Calculated properties

| formula | symmetry | case | method | remark | result |
|---|---|---|---|---|---|
| KInP | P-1 | - | r2SCAN meta-GGA | - | directional harmonic mean hole mass ⟨1/mh*⟩⁻¹ 1.011 m_0 |
| Li₂MgSiSe₄ | I4̄2m, #121 | - | optB88-vdW | - | directional harmonic mean hole mass ⟨1/mh*⟩⁻¹ 1.237 m_0; G_Hill 15.74 GPa; Hill Young's modulus EH 41.54 GPa; single-crystal elastic constant C11 55.98 GPa; single-crystal elastic constant C12 36.28 GPa; single-crystal elastic constant C13 29.24 GPa |
| Lu₂Ba₃O₆ | I4/mmm, #139 | - | DFT (PBEsol) | - | directional harmonic mean hole mass ⟨1/mh*⟩⁻¹ 1.700 m_0; G_Hill 41.07 GPa; Hill Young's modulus EH 108.0 GPa; single-crystal elastic constant C11 145.5 GPa; single-crystal elastic constant C12 96.38 GPa |
| CaGa2SiN4 | I-42m | - | r²SCAN+rVV10 | - | directional harmonic mean hole mass ⟨1/mh*⟩⁻¹ 1.014 m_0 |
| GaAlP₂Te₄Se₄ | P1, #1 | - | N12-SX | doubtful | directional harmonic mean hole mass ⟨1/mh*⟩⁻¹ 0.507 m_0 |
| MgAs₂ | Pna2₁, #33 | - | r2SCAN meta-GGA | - | directional harmonic mean hole mass ⟨1/mh*⟩⁻¹ 0.873 m_0; G_Hill 19.78 GPa; Hill Young's modulus EH 52.22 GPa; Hill-averaged Poisson ratio 0.320; polycrystalline P-wave velocity 4.560 km/s; polycrystalline transverse sound velocity 2.347 km/s |
| W2SeTe3 | Pmc21 | - | HSE12s | doubtful | directional harmonic mean hole mass ⟨1/mh*⟩⁻¹ 1.027 m_0 |
| Mg3ZnC4N8 | C2 | - | r2SCAN meta-GGA | - | directional harmonic mean hole mass ⟨1/mh*⟩⁻¹ 2.054 m_0; ΔE_mix vs. I4̄2d ZnCN₂ and I4̄2d MgCN₂ 1.051 meV per atom |
| Pb₂MgI₆ | C2/m, #12 | - | SCAN+rVV10 | - | directional harmonic mean hole mass ⟨1/mh*⟩⁻¹ 0.773 m_0 |
| Y2O2BrI | P4mm | sheet, 1 layer | rVV10 | - | directional harmonic mean hole mass ⟨1/mh*⟩⁻¹ 0.502 m_0 |
| Cu₂GeSeS₂ | Cc, #9 | - | HSE12s | - | directional harmonic mean hole mass ⟨1/mh*⟩⁻¹ 0.386 m_0; ΔE_mix vs. Cc Cu₂GeSe₃ and Cc Cu₂GeS₃ 12.93 meV per atom |
| chalcopyrite CdSiAs₂ | - | - | r2SCAN meta-GGA | - | directional harmonic mean hole mass ⟨1/mh*⟩⁻¹ 0.160 m_0 |
| Ba4TeSeH4 | Cmmm | - | DFT-LDA | doubtful | directional harmonic mean hole mass ⟨1/mh*⟩⁻¹ 0.972 m_0 |
| Pb₅S₃Se₂ | C2/m, #12 | - | DFT (PBEsol) | doubtful | directional harmonic mean hole mass ⟨1/mh*⟩⁻¹ 0.115 m_0 |
| ZnMg₂N₂ | C2/m, #12 | - | rev-vdW-DF2 | doubtful | directional harmonic mean hole mass ⟨1/mh*⟩⁻¹ 0.410 m_0 |
| HfTiSnS6 | R3 | - | r²SCAN+D3(BJ) | - | directional harmonic mean hole mass ⟨1/mh*⟩⁻¹ 0.766 m_0; G_Hill 22.91 GPa; Hill Young's modulus EH 57.03 GPa; single-crystal elastic constant C11 133.3 GPa; single-crystal elastic constant C12 37.78 GPa |
| Mg2SeI2 | R-3m | sheet, 1 layer | r²SCAN+rVV10 | - | directional harmonic mean hole mass ⟨1/mh*⟩⁻¹ 0.470 m_0 |
| SnLa₂BaO₆ | P2₁/c, #14 | - | HLE16 | - | directional harmonic mean hole mass ⟨1/mh*⟩⁻¹ 2.584 m_0 |
| Mo₂O₂ICl₇ | P1, #1 | - | vdW-DF-C09 | doubtful | directional harmonic mean hole mass ⟨1/mh*⟩⁻¹ 1.682 m_0 |
| USOCl₂ | R3m, #160 | - | MS2 | doubtful | directional harmonic mean hole mass ⟨1/mh*⟩⁻¹ 4.822 m_0 |
| ZnHgMg₂Te₄ | P3m1, #156 | - | DFT (PBEsol) | - | directional harmonic mean hole mass ⟨1/mh*⟩⁻¹ 0.178 m_0 |
| HgCd₃Sn₄Se₈ | R3m, #160 | - | r²SCAN+D3(BJ) | - | directional harmonic mean hole mass ⟨1/mh*⟩⁻¹ 0.481 m_0; ΔE_mix vs. R3m SnHgSe₂ and R3m SnCdSe₂ 0.410 meV per atom |
| IrCo₃Sb₄P₄ | P1, #1 | - | r2SCAN meta-GGA | doubtful: the gap is so narrow that the bands may be inverted | directional harmonic mean hole mass ⟨1/mh*⟩⁻¹ 0.380 m_0 |
| InCdPSe | R3m, #160 | - | EV93 | - | directional harmonic mean hole mass ⟨1/mh*⟩⁻¹ 0.226 m_0 |